DFT results

Calculations on titanium incorporated on the nickel sublattice (Ti_Ni) in NiAl in Pm-3m, no. 221 (Δμi ≤ 0 and vacancy E_f ≥ 0 as the only bounds on the rich limits, no limits from other compounds) with RPBE on r2SCAN geometries (remark: not checked against measurements) yield a solution energy of Ti under Ni-rich conditions, relative to bulk Ti of 1.76 eV and a solution energy of Ti under Al-rich conditions, relative to bulk Ti of 0.72 eV. Calculations on F trapped at a vacancy of Al in TiAl in P4/mmm (F next to 4 Ti, including the vacancy's formation, F taken from HF with release of H2, removed Al referred to the pure element) with PBEsol on rescaled r2SCAN geometries (remark: not checked against measurements; run without spin, though r2SCAN would give the crystal moments) yield a dissolution energy neglecting zero-point vibrations of 1.81 eV and a ZPE-corrected solution energy (ZPE from r2SCAN) of 1.75 eV. Calculations on silicon incorporated on the tungsten sublattice (Si_W) in WC in P-6m2, no. 187 with r2SCAN (remark: not checked against measurements) yield a defect formation energy of dissolved Si, chemical potentials fixed by bulk Si and bulk W of 4.47 eV. With r2SCAN+rVV10 on r2SCAN geometries, we obtain for an extra barium atom in fluorosilicate glass (SiOF) with F content of 7% (q = +1 e, Fermi level in mid-gap, arithmetic mean over the global-minimum sites of the cells) (remark: not checked against measurements; the glass is a bond-switching model) a dissolution energy relative to bulk Ba of -1.72 eV and a solution energy relative to a free barium atom of -3.92 eV. Calculations on copper incorporated on the molybdenum sublattice (Cu_Mo) in Mo2N in I41/amd, no. 141 with PBEsol on r2SCAN geometries (remark: not checked against measurements; the host's order may not be its lowest; the perfect host can distort, which makes this less sure; may not be converged with the cell's size) yield a defect formation energy of dissolved Cu, chemical potentials fixed by bulk Cu and bulk Mo of 0.78 eV. With r2SCAN, we obtain for an extra Co atom in hydrogenated amorphous silicon nitride (SiN:H) with 20% H (charge +2, Fermi level at mid-gap, mean over cells' lowest sites) (remark: not checked against measurements; the glass is a bond-switching model; the glass settled further in some cells; the guest binds to a flaw of the glass in some cells) a dissolution energy relative to bulk Co of 3.10 eV and a solution energy relative to a free cobalt atom of -1.53 eV. With PBE0-D3(BJ) on r2SCAN+rVV10 geometries, we obtain for one triplet O2 molecule in hydrogenated amorphous silicon carbonitride (a-SiCN:H, 21 at.% H, Si46N32C26H28 cell) (lowest-energy solute site in one amorphous cell, centred 2.15 Å from the nearest atom of the solute-free host, minimum solute–host separation r(O–H) = 2.10 Å) (remark: not checked against measurements; the glass is a bond-switching model; the search can miss sites where the gas takes an electron or reacts; for the intact gas, which may also react with the glass) a dissolution energy (referenced to the free gas, negative if favorable) of 0.14 eV. With rev-vdW-DF2 on r2SCAN+rVV10 geometries, we obtain for one He atom in Zr2Al2O7 in non-crystalline form (lowest-energy solute site in one amorphous cell, centred 2.55 Å from the nearest atom of the solute-free host, minimum solute–host separation r(He–O) = 2.57 Å) (remark: not checked against measurements; a learned potential made the glass) a dissolution energy (referenced to the free gas, negative if favorable) of 0.15 eV. With r2SCAN+rVV10, we obtain for one NH3 molecule in organosilicate glass (SiCOH) with CH3/Si = 1 (Si22C22O33H66 model) (lowest-energy solute site in one amorphous cell, centred 2.37 Å from the nearest atom of the solute-free host, minimum solute–host separation r(H–O) = 2.27 Å) (remark: not checked against measurements; the glass is a bond-switching model) a dissolution energy (referenced to the free gas, negative if favorable) of -0.43 eV and a ZPE correction to the solution energy of 0.06 eV. With r2SCAN, we obtain for an aluminum interstitial (Al_i) in Ti2CN in I41/amd, no. 141 (chemically ordered alloy) (remark: not checked against measurements) a dissolution energy of Al, referenced to bulk Al of 7.52 eV. With r2SCAN, we obtain for a boron interstitial (B_i) in TiN in Fm-3m, no. 225 (minimum-energy position, 3 N and 1 Ti around B, α-B (rhombohedral) as the reservoir) (remark: not checked against measurements) a dissolution energy neglecting zero-point vibrations of 5.35 eV. Calculations on an extra aluminum atom in amorphous hydrogenated silicon carbide (a-SiC:H) with H content of 42% (charge state 0, averaged over the lowest-energy site in each cell) with r2SCAN (remark: not checked against measurements; the glass is a bond-switching model) yield a dissolution energy relative to bulk Al of 1.30 eV and a solution energy relative to a free aluminum atom of -2.29 eV. With HSE06 on r2SCAN geometries, we obtain for an extra Ca atom in amorphous SiOₓ with x = 1.5 (charge state 0, averaged over the lowest-energy site in each cell) (remark: not checked against measurements; the glass is a bond-switching model; charge or spin leaves the guest in some cells; the glass settled further in some cells) a solution energy relative to a free calcium atom of -1.68 eV. With rev-vdW-DF2 on r2SCAN+rVV10 geometries, we obtain for one Ar atom in porous OSG (SiCOH) network of composition Si27C18O45H54 with three Si atoms for every two methyl groups (lowest-energy solute site in one amorphous cell, centred 2.88 Å from the nearest atom of the solute-free host, minimum solute–host separation r(Ar–H) = 3.01 Å) (remark: not checked against measurements; the glass is a bond-switching model) a dissolution energy (referenced to the free gas, negative if favorable) of -0.20 eV. Calculations on an extra Ru atom in PSG with P:Si = 1:8 (q = +1 e, Fermi level in mid-gap, arithmetic mean over the global-minimum sites of the cells) with PBEsol on r2SCAN geometries (remark: not checked against measurements; the glass is a bond-switching model) yield a dissolution energy relative to bulk Ru of 5.62 eV and a solution energy relative to a free ruthenium atom of -2.15 eV. With PBEsol on r2SCAN geometries, we obtain for aluminum interstitial in amorphous AlN (q = +3 e, Fermi level in mid-gap, arithmetic mean over the global-minimum sites of the cells) (remark: not checked against measurements; a learned potential made the glass) a dissolution energy relative to bulk Al of -0.20 eV and a solution energy relative to a free aluminum atom of -4.01 eV. Calculations on phosphorus trapped by the nickel vacancy in NiSi in Pnma, no. 62 (P coordinated by 5 Ni and 3 Si, one Si displaced from its site onto the Ni sublattice, vacancy formation energy included, P from PH3 with H2 as by-product, removed Ni referenced to elemental Ni) with r2SCAN (remark: not checked against measurements) yield a dissolution energy neglecting zero-point vibrations of 2.91 eV and a dissolution energy including zero-point vibrational energy of 2.73 eV. Calculations on one H2 molecule in Si4O5N2 in non-crystalline form (lowest-energy solute site in one amorphous cell, centred 2.76 Å from the nearest atom of the solute-free host, minimum solute–host separation r(H–O) = 2.45 Å) with PBE0-D3(BJ) on r2SCAN+rVV10 geometries (remark: not checked against measurements; a learned potential made the glass) yield a dissolution energy (referenced to the free gas, negative if favorable) of -0.14 eV. With r2SCAN, we obtain for interstitial F in Ti2N in P42/mnm (most stable site, F next to 6 Ti and 2 N, F taken from F2 gas) (remark: not checked against measurements) a dissolution energy neglecting zero-point vibrations of -2.86 eV and a dissolution energy including zero-point vibrational energy of -2.84 eV. Calculations on Co on W's site in W2C in P-31m with RPBE on r2SCAN geometries (remark: not checked against measurements) yield a defect formation energy of dissolved Co, chemical potentials fixed by bulk Co and bulk W of 0.67 eV. Calculations on one CO2 molecule in amorphous SiO2 of low density (at one cell's lowest site, centred 3.18 Å from the nearest atom of the undisturbed glass, closest contact O to O 2.97 Å) with r2SCAN on r2SCAN+rVV10 geometries (remark: not checked against measurements; the glass is a bond-switching model) yield a dissolution energy (referenced to the free gas, negative if favorable) of -0.21 eV. With r2SCAN+rVV10 on r2SCAN geometries, we obtain for an extra Cu atom in OSG (SiCOH) with a methyl group on every Si (q = +2 e, Fermi level in mid-gap, arithmetic mean over the global-minimum sites of the cells) (remark: not checked against measurements; the glass is a bond-switching model) a dissolution energy relative to bulk Cu of 5.57 eV and a solution energy relative to a free copper atom of 1.44 eV. Calculations on zinc interstitial in amorphous MgAl2O4 (q = +1 e, Fermi level in mid-gap, arithmetic mean over the global-minimum sites of the cells) with DD-PBE0 on r2SCAN geometries (remark: not checked against measurements; a learned potential made the glass) yield a solution energy relative to a free zinc atom of -0.02 eV. With r2SCAN, we obtain for an extra Ir atom in amorphous W39Si23N38 (relaxed from the largest voids, mean over sites) (remark: not checked against measurements; a learned potential made the glass; the glass settled further at some sites) a dissolution energy relative to bulk Ir of 0.40 eV. With DD-PBE0 on r2SCAN geometries, we obtain for a-SiO2 with one OH per six Si and one extra La atom (charge state 0, averaged over the lowest-energy site in each cell) (remark: not checked against measurements; the glass is a bond-switching model; this method may prefer other sites) a solution energy relative to a free lanthanum atom of -4.56 eV. Calculations on an extra Cu atom in amorphous SiOₓ with x = 1.75 (q = -1 e, Fermi level in mid-gap, arithmetic mean over the global-minimum sites of the cells) with r2SCAN+rVV10 on r2SCAN geometries (remark: not checked against measurements; the glass is a bond-switching model) yield a dissolution energy relative to bulk Cu of 3.75 eV and a solution energy relative to a free copper atom of -0.39 eV. Calculations on silver incorporated on the tungsten sublattice (Ag_W) in WSi2 in I4/mmm, no. 139 with optB86b-vdW on r2SCAN geometries (remark: not checked against measurements; may not be converged with the cell's size) yield a defect formation energy of dissolved Ag, chemical potentials fixed by bulk Ag and bulk W of 3.72 eV. Calculations on He trapped at a vacancy of Cu in CuAl2 in I4/mcm (He next to 10 Al and 3 Cu, one Al atom moved from its own site to a site of Cu, including the vacancy's formation, He taken from He gas, removed Cu referred to the pure element) with PBEsol on rescaled r2SCAN geometries (remark: not checked against measurements) yield a dissolution energy neglecting zero-point vibrations of 2.90 eV and a ZPE-corrected solution energy (ZPE from r2SCAN) of 2.97 eV. Calculations on molybdenum incorporated on the silicon sublattice (Mo_Si) in TiSi2 in Fddd, no. 70 with optB86b-vdW on r2SCAN geometries (remark: not checked against measurements) yield a defect formation energy of dissolved Mo, chemical potentials fixed by bulk Mo and bulk Si of 1.67 eV. With RPBE on rescaled r2SCAN geometries, we obtain for interstitial B in Ir in Fm-3m (most stable site, B next to 6 Ir, B taken from B2H6 with release of H2) (remark: the same calculation in r2SCAN missed its lab check on heats of solution) a dissolution energy neglecting zero-point vibrations of 0.93 eV and a ZPE-corrected solution energy (ZPE from r2SCAN) of 0.63 eV. With r2SCAN+rVV10 on r2SCAN geometries, we obtain for lead interstitial in amorphous InGaZnO4 (q = +2 e, Fermi level in mid-gap, arithmetic mean over the global-minimum sites of the cells) (remark: not checked against measurements; a learned potential made the glass) a dissolution energy relative to bulk Pb of -2.20 eV and a solution energy relative to a free lead atom of -5.30 eV. With rev-vdW-DF2 on r2SCAN+rVV10 geometries, we obtain for one Ne atom in amorphous SiBCN with 8% H (modelled as Si28B24N54C8H10) (at one cell's lowest site, centred 2.4 Å from the nearest atom of the undisturbed glass, closest contact Ne to H 2.42 Å) (remark: not checked against measurements; the glass is a bond-switching model) a dissolution energy (referenced to the free gas, negative if favorable) of -0.10 eV.